{"formula": "Mn₀.₅Zr₀.₅Pt₃", "sg": "Pm3̄m, No. 221", "case": "randomly mixed alloy", "xc": "r²SCAN", "mixing energy [meV/atom]": -11.9, "interaction parameter [eV per shared site]": -0.190, "net spin moment [μB/atom]": 0.61, "density [g/cm³]": 17.46, "volume above Vegard's law [%]": 0.4}
{"formula": "Ni₀.₅Fe₀.₅Ta₂O₆", "sg": "P4₂/mnm, No. 136", "case": "randomly mixed alloy", "xc": "r2SCAN+U", "mixing energy [meV/atom]": 0.6, "interaction parameter [eV per shared site]": 0.022, "net spin moment [μB/atom]": 0.00, "density [g/cm³]": 8.28, "volume above Vegard's law [%]": 0.0}
{"formula": "Ga₀.₉₃₃Ru₀.₀₆₇P", "sg": "F4̄3m, No. 216", "case": "randomly mixed alloy", "xc": "r²SCAN", "mixing energy [meV/atom]": 39.1, "interaction parameter [eV per shared site]": 1.257, "net spin moment [μB/atom]": 0.00, "density [g/cm³]": 4.25, "volume above Vegard's law [%]": 0.2}
{"formula": "Ag0.633Cu0.367GaO2", "sg": "R-3m", "case": "random alloy", "xc": "r²SCAN", "mixing energy [meV/atom]": 12.2, "interaction parameter [eV per shared site]": 0.211, "density [g/cm³]": 6.94, "volume above Vegard's law [%]": 0.0}
{"formula": "Ba0.492Sr0.508O", "sg": "Fm-3m", "case": "random alloy", "xc": "r²SCAN", "mixing energy [meV/atom]": 25.8, "interaction parameter [eV per shared site]": 0.207, "density [g/cm³]": 5.54, "volume above Vegard's law [%]": 0.3}
{"formula": "GdTi₀.₃₇₅Sc₀.₆₂₅O₃", "sg": "Pnma, No. 62", "case": "randomly mixed alloy", "xc": "r2SCAN+U", "mixing energy [meV/atom]": 4.0, "interaction parameter [eV per shared site]": 0.085, "net spin moment [μB/atom]": 1.33, "density [g/cm³]": 6.80, "volume above Vegard's law [%]": 0.0}
{"formula": "Sr₃VMnO₇", "sg": "I4/mmm, No. 139", "case": "randomly mixed alloy", "xc": "r2SCAN+U", "mixing energy [meV/atom]": -13.3, "interaction parameter [eV per shared site]": -0.320, "density [g/cm³]": 5.23, "volume above Vegard's law [%]": 3.2}
{"formula": "Nb₂Al₀.₂₅Ga₀.₇₅C", "sg": "P6₃/mmc, No. 194", "case": "randomly mixed alloy", "xc": "r²SCAN", "mixing energy [meV/atom]": 2.5, "interaction parameter [eV per shared site]": 0.053, "density [g/cm³]": 7.37, "volume above Vegard's law [%]": 0.0}
{"formula": "Ti₀.₉Zr₀.₁S₃", "sg": "P2₁/m, No. 11", "case": "randomly mixed alloy", "xc": "r2SCAN+rVV10", "mixing energy [meV/atom]": 3.2, "interaction parameter [eV per shared site]": 0.142, "density [g/cm³]": 3.27, "volume above Vegard's law [%]": 0.3}
{"formula": "Cu₃As₀.₅Sb₀.₅Se₄", "sg": "I4̄2m, No. 121", "case": "randomly mixed alloy", "xc": "r²SCAN", "mixing energy [meV/atom]": 1.2, "interaction parameter [eV per shared site]": 0.040, "density [g/cm³]": 5.70, "volume above Vegard's law [%]": 0.0}
{"formula": "V₃Si₀.₅Ir₀.₅", "sg": "Pm3̄n, No. 223", "case": "randomly mixed alloy", "xc": "r²SCAN", "mixing energy [meV/atom]": 5.3, "interaction parameter [eV per shared site]": 0.084, "net spin moment [μB/atom]": 0.00, "density [g/cm³]": 8.32, "volume above Vegard's law [%]": 0.0}
{"formula": "Cr₀.₂₅Mo₀.₇₅", "sg": "Im3̄m, No. 229", "case": "randomly mixed alloy", "xc": "r²SCAN", "mixing energy [meV/atom]": 95.3, "interaction parameter [eV per shared site]": 0.508, "net spin moment [μB/atom]": 0.00, "density [g/cm³]": 9.42, "volume above Vegard's law [%]": 0.2}
{"formula": "Pb₀.₄₈₆Ba₀.₅₁₄Te", "sg": "Fm3̄m, No. 225", "case": "randomly mixed alloy", "xc": "r2SCAN+rVV10", "mixing energy [meV/atom]": 30.6, "interaction parameter [eV per shared site]": 0.245, "density [g/cm³]": 6.39, "volume above Vegard's law [%]": 0.5}
{"formula": "BaMgAgGe₂", "sg": "I4/mmm, No. 139", "case": "randomly mixed alloy", "xc": "r²SCAN", "mixing energy [meV/atom]": -6.9, "interaction parameter [eV per shared site]": -0.069, "density [g/cm³]": 5.80, "volume above Vegard's law [%]": -0.4}
{"formula": "Zr₀.₂₅₇Ce₀.₇₄₃O₂", "sg": "Fm3̄m, No. 225", "case": "randomly mixed alloy", "xc": "r²SCAN", "mixing energy [meV/atom]": 24.8, "interaction parameter [eV per shared site]": 0.389, "density [g/cm³]": 6.85, "volume above Vegard's law [%]": 1.1}
{"formula": "Zr0.875Ce0.125O2", "sg": "P21/c", "case": "random alloy", "xc": "r²SCAN", "mixing energy [meV/atom]": 29.9, "interaction parameter [eV per shared site]": 0.819, "density [g/cm³]": 5.89, "volume above Vegard's law [%]": 1.3}
{"formula": "In₃Te₃Se", "sg": "R3̄m, No. 166", "case": "randomly mixed alloy", "xc": "r2SCAN+rVV10", "mixing energy [meV/atom]": 9.2, "interaction parameter [eV per shared site]": 0.086, "density [g/cm³]": 6.45, "volume above Vegard's law [%]": 0.7}
{"formula": "Ni₀.₇₅Cr₀.₂₅O", "sg": "Fm3̄m, No. 225", "case": "randomly mixed alloy", "xc": "r2SCAN+U", "remark": "The cell didn't keep the structure that is given, since it was strained by 4%, so its values are those of a distorted form", "mixing energy [meV/atom]": 44.5, "interaction parameter [eV per shared site]": 0.474, "density [g/cm³]": 6.35, "volume above Vegard's law [%]": -2.7}
{"formula": "Sn0.625Rh0.375S", "sg": "Pnma", "case": "random alloy", "xc": "r2SCAN+rVV10", "mixing energy [meV/atom]": 45.9, "interaction parameter [eV per shared site]": 0.392, "net spin moment [μB/atom]": 0.01, "density [g/cm³]": 5.99, "volume above Vegard's law [%]": -4.7}
{"formula": "Fe1.5Ni0.5MnAl", "sg": "I4/mmm", "case": "random alloy", "xc": "r²SCAN", "mixing energy [meV/atom]": 20.9, "interaction parameter [eV per shared site]": 0.222, "net spin moment [μB/atom]": 1.83, "density [g/cm³]": 6.41, "volume above Vegard's law [%]": 0.5}
{"formula": "Fe₀.₇₅Co₀.₂₅Sn₂", "sg": "I4/mcm, No. 140", "case": "randomly mixed alloy", "xc": "r²SCAN", "mixing energy [meV/atom]": 9.2, "interaction parameter [eV per shared site]": 0.147, "density [g/cm³]": 8.55, "volume above Vegard's law [%]": 0.5}
{"formula": "La0.5Y0.5VO4", "sg": "I41/amd", "case": "random alloy", "xc": "r²SCAN", "mixing energy [meV/atom]": 11.4, "interaction parameter [eV per shared site]": 0.274, "density [g/cm³]": 4.45, "volume above Vegard's law [%]": 0.1}
{"formula": "Y₂.₁₆₇Dy₀.₈₃₃Co₂Ge₄", "sg": "C2/m, No. 12", "case": "randomly mixed alloy", "xc": "r²SCAN", "mixing energy [meV/atom]": 0.3, "interaction parameter [eV per shared site]": 0.005, "net spin moment without 4f moments [μB/atom]": 0.00, "density [g/cm³]": 7.24, "volume above Vegard's law [%]": 0.0}
{"formula": "Cu₂Cd₀.₅Mn₀.₅GeS₄", "sg": "Pmn2₁, No. 31", "case": "randomly mixed alloy", "xc": "r²SCAN", "mixing energy [meV/atom]": 1.3, "interaction parameter [eV per shared site]": 0.041, "net spin moment [μB/atom]": 0.00, "density [g/cm³]": 4.40, "volume above Vegard's law [%]": 0.0}